clean 2×1-reconstructed Si(001) surface, band of the bend of SiH bonded to three Si (2 modes per cell) at the reacting site after the step SbH3(g) → SbH2* + H* (at the two atoms of one dimer (bare Si and bare Si)), A_cell = 2.4 nm²; rev-vdW-DF2 (remark: the product may have lower forms); intensity-weighted centroid of the harmonic frequencies: 596 cm⁻¹
amorphous SiO2 surface with 4.1 OH groups per nm², band of the wag of CH2 bonded to C and N (mixed with the umbrella of CH3 bonded to C; 3 modes per cell) at the reacting site after the step O-H* + Hf(NEtMe)4 → O-Hf(NEtMe)3* + HNEtMe, A_cell = 1.5 nm²; r2SCAN+rVV10 (remark: such values missed their lab check in r2SCAN+rVV10; one small patch, and a learned potential made the glass; the product may have lower forms); intensity-weighted centroid of the harmonic frequencies: 1366 cm⁻¹